Simulation summary

Q: What does r2SCAN+rVV10 give for the reaction H2S(g) → S(surface) + H2(g) on initially bare 4H-SiC(11-20), after adsorbing 3.7 S per nm² (1.07 nm² cell) (remark: this method missed its lab check on metals)?
A: The mean ΔE_rxn from zero up to this coverage is -1.54 eV.

Q: What does PBEsol on HSE06 geometries give for an Al–Sc defect pair (AlHf–ScHf) in m-HfO2 (charge -1, spin 1/2, about C1 symmetry, nucleus: Sc with 7 O at 2.04 to 2.76 Å, part of the defect, 2.76 Å from the atom with the most spin) (remark: this charge is never the stable one)?
A: The site spin magnetisation (Voronoi-cell integration) is 0.008 electrons.

Task: estimate the transition-state theory on rev-vdW-DF2//r2SCAN+rVV10 result for the reaction H(g) + SiH2Cl* → SiH2* + HCl(g) (abstraction by a radical) at a surface C atom on diamond(001)-2x1, H-covered except at the site (with an H-terminated C neighbour, 1.01 nm² supercell) (remark: r2SCAN+rVV10 missed its lab check on barriers).
Answer: log10 r (r in s⁻¹ per free site), from the gas phase at 1 Torr and 700 °C 3.8, log10 r (r in s⁻¹ per free site), from the gas phase at 1 Torr and 900 °C 4.1 and log10 r (r in s⁻¹ per free site), from the gas phase at 1 Torr and 1100 °C 4.3

Task: estimate the rev-vdW-DF2 result for an ordered monolayer of the carboxylic acid C12H25NO2 (R-COOH → RCOO* + ½ H2, R = 11-aminoundecyl) on Mo(110) (clean surface) (remark: not checked against measurements; a small difference, which magnifies errors; at one density or more, a carboxylate has bent over, and binds through its carbon too).
Answer: energy change per molecule added on taking the packing density from 3.58 to 4.09 per nm² (negative if energy is released) -2.6 eV and energy change per molecule added on taking the packing density from 4.09 to 4.77 per nm² (negative if energy is released) -3.4 eV